[GGA-PBEsol] niobium boride (Nb3B4) in No. 71 (remark: not checked against measurements): aa component of the squared intraband plasma frequency, (ħω_p,aa)² = 39.5 eV², ħ²ω_p² (Drude, E ∥ b) = 32.5 eV², (ħω_p,c)² = 29.7 eV²